Calculated properties

When SrTa2O6 [P4/mmm] (+2% biaxial strain in the (001) plane, other dimensions held) is calculated with r²SCAN (remark: doubtful), the effective mass of electrons is 0.45 mₑ.
When tetragonal MgSn5O6 [P4mm] (at 3 GPa) is calculated with r2SCAN+rVV10, the a-axis lattice constant is 3.792 Å, the c-axis length is 13.31 Å, the ρ_calc is 6.194 g/cm3 and the average distance from each atom to its closest neighbor is 2.141 Å.
When rhombohedral InAl3PSb3 [R3m] is calculated with OFR2, the atomic volume is 28.1 Å3/atom.
When orthorhombic Nb2MoWPt2Al10 [Fmm2] (at 5 GPa) is calculated with r²SCAN, the a-axis lattice constant is 7.345 Å, the b is 7.491 Å, the c-axis length is 17.25 Å, the ρ_calc is 7.877 g/cm3 and the average distance from each atom to its closest neighbor is 2.629 Å.
When tetragonal MnRh2Ga4 [P4/mmm] is calculated with PBEsol, the K_0 is 152 GPa.
When tetragonal Cs2InH5 [P4/mmm] (+1% uniaxial strain along [110]) is calculated with PBEsol, the m_h* (harmonic average over directions) is 0.667 mₑ, the E_strained − E_unstrained is 0.042 meV/atom and the σ_uniaxial (tensile > 0) is 0.158 GPa.
When monoclinic V4Cu5O12 [C2/c] is calculated with r2SCAN+rVV10, the atomic volume is 10.3 Å3/atom.
We ran r²SCAN on rhombohedral MgCN2 [R-3m] (-0.5% biaxial strain in the (11-20) plane) and found that its computed smallest valence-to-conduction band gap at the same k-point is 5.177 eV.
When C6HF2N3O6 [C2] (at 1.5 GPa) is calculated with GW (G0W0 from r2SCAN), the computed band gap is 5.56 eV.
We ran revTPSS on Cu2GaVS4 [I-4] and found that its net spin moment is 0.25 μ_B/atom.
We ran PBEsol on orthorhombic Fe3Zn [Immm] and found that its density of states within about 0.2 eV of the Fermi energy is 0.767 states/eV per atom, its Fermi-surface average of v_F is 2.696 10⁵ m/s, its spin polarization near the Fermi level is -0.07 %, its maximum site-projected spin moment is 2.237 μ_B and its total-energy difference E − E_Fm-3m is -18.81 meV/atom.
When NiVO4 [Imma] (-2.4% biaxial strain in the (001) plane) is calculated with HSE06, the net spin moment is 0.17 μ_B/atom.
We ran r²SCAN on monoclinic V2InO6 [C2/m] (+1.5% biaxial strain in the (001) plane) and found that its a-axis lattice constant is 9.581 Å, its b is 3.619 Å, its c-axis length is 6.706 Å, its ρ_calc is 4.973 g/cm3, its average distance from each atom to its closest neighbor is 1.823 Å and its shortest bond length from In to its first coordination sphere is 2.151 Å.
We ran r²SCAN on tetragonal RaCr2Bi2 [I4/mmm] and found that its density of states within about 0.2 eV of the Fermi energy is 0.489 states/eV per atom and its maximum site-projected spin moment is 3.983 μ_B.
We ran PET-OMat-S (machine-learned potential) on monoclinic BaV2O5 [C2/m] and found that its atomic volume is 12.8 Å3/atom.
When Co3CuSe4S4 [C2/m] (+4.5% shear strain between [010] and [100]) is calculated with EV93, the density of states within about 0.4 eV of the Fermi energy is 0.593 states/eV per atom.